N on O's site next to S on O's site in wurtzite ZnO (P63mc) (charge 0, spin 1/2, about Cs symmetry, nucleus: Zn with 1 N at 1.97 Å and 3 O at 2.00 Å, 1.97 Å from the atom with the most spin) was studied in r²SCAN on HSE06 geometries, where its eQV_zz/h (⁶⁷Zn) equals -9.96 MHz and its spin density integrated over the atom's Voronoi cell equals 0.015 electrons.
Within optB86b-vdW on r²SCAN geometries, Fe migration by the vacancy mechanism in IrO2 (P42/mnm) (on Ir's site, paired with a vacancy of Ir) (remark: the same calculation in r2SCAN missed its lab check; a saddle isn't fully relaxed; a lower path may be missing) is found to have a diffusion activation energy at constant vacancy concentration of 3.88 eV.
The band of the rock of CH3 bonded to C (mixed with the rock of CH2 bonded to C and N; the lower in wavenumber of 2 such; 2 modes per cell) at the reacting site after the step Hf(NEtMe)4 → Hf(NEtMe)3* + NEtMe* on adsorbate-free α-quartz SiO₂(0001) closed by ≡Si-O-Si≡ bridges (computational cell 1.4 nm² in area) was studied in r²SCAN+rVV10 (remark: not checked against measurements; the product may have lower forms), where its IIR per cell (E ⊥ surface) equals 2.4 km/mol.
An O atom (bonded to 5 Zn at 1.98 to 2.20 Å) in non-crystalline Ga-Zn oxide of metal composition Ga:Zn = 1:5 (undefected host, quenched structure no. 7) was studied in LAK on r²SCAN geometries (remark: such values missed their lab check; a learned potential made the glass), where its ¹⁷O quadrupolar coupling constant C_Q equals 2.15 MHz.